triclinic AlFO₄Se [#2], Oᵢ× defect, 28-atom host supercell, chemical potentials taken from the elemental phases by LDA (remark: doubtful: it includes the strain energy of another functional's geometry) → ΔE_f 1.84 eV
orthorhombic As₃Ga₆In₂PSb₄ [#42] by HSE06 → calculated E_gap 0.54 eV
orthorhombic Ag₂BaGeSe₄ [#23], Sn(Ge) defect, 1 in every 4 substituted by HSE06 → substitution energy E_sub -0.08 eV
tetragonal AuNb₇ [#123], Ta(Nb) defect (site 3 of 3), 1 in every 28 substituted by PBEsol → substitution energy E_sub 0.00 eV
(010) rhombohedral ClHNiO surface [#160], 4.9 Å thin film by HISS → E_vac − E_CBM 3.39 eV
hexagonal KMo₃Te₃ [#176] by r2SCAN → Voigt–Reuss–Hill shear modulus 18.62 GPa, isotropic Young's modulus in the Voigt–Reuss–Hill (VRH) scheme 46.39 GPa, C11 34.15 GPa, C12 14.62 GPa, C13 13.76 GPa, C33 180.1 GPa
AuInSc, thin film exposing the (112̄0) face, ≈9 Å thick, In → Ga substitution at the outermost In sites by HSE06 → calculated E_gap 0.00 eV
HfTiRu [Cmcm] by MACE-MPA-0 (machine-learned potential) → formation energy per atom -0.48 eV/atom
tetragonal NbSc₂Si₂ [#127] by PBEsol → formation energy per atom -0.73 eV/atom
monoclinic As₃CuGe₂ [#9], Al(Ge) defect (site 1 of 2), 1 in every 12 substituted by vdW-DF-cx → calculated HOMO-LUMO energy gap ΔE_HL 0.000 eV
cubic CsH₆KPd [#216] by PET-MAD-S 1.6 (machine-learned potential) → formation energy per atom -0.23 eV/atom
tetragonal BaFGaSb [#129] by HSE06 (remark: doubtful: it includes the strain energy of another functional's geometry) → formation energy per atom -1.84 eV/atom
tetragonal Ba₃O₄Pd [#139] by PBEsol → calculated E_gap 2.04 eV
monoclinic B₄Cr₃Mo [#8] by OFR2 (remark: doubtful: it includes the strain energy of another functional's geometry) → mixing energy relative to CrB and MoB in the Cmcm structure 35.38 meV atom⁻¹
(100) tetragonal AlTi₅Zn₂ surface [#139], 7.9 Å thin film by r2SCAN → DOS near E_F (about ±0.2 eV) 1.014 states/eV per atom
orthorhombic Al₅Au₅Sr₂ [#47], Cu(Au) defect (next to 6 Al), 1 in every 10 substituted by HSEsol → DOS near E_F (about ±0.4 eV) 0.306 states/eV per atom